First-principles data

r2SCAN gives a Si vacancy near the interface in a HfO2/SiO2/Si(110) stack (2.8 Å into the Si from interface 1, the upper (110) face of Si against SiO2, at a site bonded to 4 Si, Fermi level at the VBM of Si, against Si) (remark: one site in one model; includes a wider rearrangement of the stack; not converged with the cell's size; not checked against measurements) an E_form(q = +2) of 2.93 eV.
HSE06 gives V_O defect in amorphous InGaZnO4 with a low density of 5.24 g/cm³ (mean over 3 sites with 1 In + 2 Ga around the O site, Fermi level at the conduction band minimum, against ½O2) (remark: a learned potential made the glass; not checked against measurements) an E_form, charge state +2 of 3.30 eV.
RPBE//rev-vdW-DF2 predicts that the CH2CCHC adsorbate on Ir(100) (remark: the same calculation in rev-vdW-DF2 missed its lab check) has a ΔEf [CH4(g)/H2(g) reference] of 4.98 eV.
RPBE//rev-vdW-DF2 predicts that SiI on Si-precovered (15.6 nm⁻²), Si-terminated NiSi2(111) (1.15 nm² cell) (remark: the same calculation in rev-vdW-DF2 missed its lab check on clean surfaces; the surface itself rearranges) has a formation energy taking SiH4(g), HI(g) and H2(g) as reference states of -0.17 eV and an adsorption energy relative to that on the clean surface (positive = destabilized) of 0.39 eV.
optB88-vdW//rev-vdW-DF2 predicts that Zr(CH3O)(MeCp)2 adsorbed on Al-terminated D023-ZrAl3(110) (remark: the same calculation in rev-vdW-DF2 missed its lab check; some starts fell apart, so it may be short-lived) has an energy of formation from Zr(s), CH4(g), H2O(g) and H2(g) of 8.52 eV.
HISS predicts that an O vacancy near the interface of amorphous Al2O3 on SnO(001) (3.8 Å into the amorphous Al2O3 from interface 2, at a site bonded to 3 Al, Fermi level at the VBM of SnO, against O2 molecules) (remark: one site in one model; a nearby site is lower; a lower state of another sort isn't counted; not converged with the cell's size; a lower structure may be missing; not checked against measurements) has an E_form(q = +2) of 8.02 eV.
HISS gives substitutional W on the Hf site near the interface of amorphous HfO2 on monolayer WS2 (2.8 Å into the amorphous HfO2 from interface 1, at a site bonded to 6 O, Fermi level at the VBM of monolayer WS2, against bcc W and hcp Hf) (remark: one site in one model; not converged with the cell's size; a hybrid's energy for a metal is a doubtful reference; not checked against measurements) an E_form(q = +2) of 1.66 eV, an E_form(q = +1) of 3.52 eV and an E_form(q = 0) of 6.69 eV.
RPBE//rev-vdW-DF2 predicts that SiF3 adsorbed on Pt(111) (remark: the same calculation in rev-vdW-DF2 missed its lab check) has a formation energy taking HF(g), SiH4(g) and H2(g) as reference states of -4.24 eV.